{"compound": "NiTi2O5(001)", "space_group": "#63", "system": "14.8 Å thick film", "method": "EV93", "magnetic moment per atom [μ_B/atom]": 0.25}
{"compound": "Rh2CoAl", "system": "(11-20) film, about 8 Å thick, with Pt for the outermost Al", "method": "r²SCAN", "magnetic moment per atom [μ_B/atom]": 0.80}
{"compound": "HfTaCrN3", "space_group": "#12", "method": "MS1", "magnetic moment per atom [μ_B/atom]": 0.37}
{"compound": "V2TiMoO8", "space_group": "Cmm2", "method": "r²SCAN+rVV10", "magnetic moment per atom [μ_B/atom]": 0.33}
{"compound": "CaNiO3", "space_group": "I4/mcm", "system": "(100) surface, 7.6 Å film", "method": "vdW-DF2", "magnetic moment per atom [μ_B/atom]": 0.12}
{"compound": "V2Cr2GaSe8(110)", "space_group": "#44", "system": "15.1 Å thick film", "method": "GGA-PBEsol", "magnetic moment per atom [μ_B/atom]": 0.37}
{"compound": "MnCu2In(110)", "space_group": "#225", "system": "6.5 Å thick film", "method": "r²SCAN", "magnetic moment per atom [μ_B/atom]": 1.04}
{"compound": "AgCo3IrAl3", "space_group": "#99", "method": "r²SCAN", "magnetic moment per atom [μ_B/atom]": 0.70}
{"compound": "Hf2V2S4TeSe3", "system": "two-dimensional crystal", "method": "rVV10", "magnetic moment per atom [μ_B/atom]": 0.19}
{"compound": "Tl2ReCl2Br4", "space_group": "C2/m", "system": "(001) surface, 17.7 Å film", "method": "HSE", "remark": "not the ground state", "magnetic moment per atom [μ_B/atom]": 0.33}
{"compound": "Tl2MnSnCl6(11-20)", "space_group": "#148", "system": "3.7 Å thick film", "method": "GGA-PBEsol", "remark": "not the ground state", "magnetic moment per atom [μ_B/atom]": 0.50}
{"compound": "W2Mo2RuRhCo10", "space_group": "#44", "method": "vdW-DF2", "magnetic moment per atom [μ_B/atom]": 0.13}
{"compound": "Ba2PtNi", "space_group": "#160", "method": "optPBE-vdW", "magnetic moment per atom [μ_B/atom]": 0.01}
{"compound": "Fe5Ni7", "space_group": "C2/m", "method": "WC", "magnetic moment per atom [μ_B/atom]": 1.46}
{"compound": "CuMnBiSe3", "space_group": "P21/m", "method": "HSE", "remark": "not the ground state", "magnetic moment per atom [μ_B/atom]": 0.83}
{"compound": "V3Fe2", "space_group": "P4/mmm", "system": "(110) surface, 6.1 Å film", "method": "r²SCAN", "remark": "doubtful", "magnetic moment per atom [μ_B/atom]": 0.22}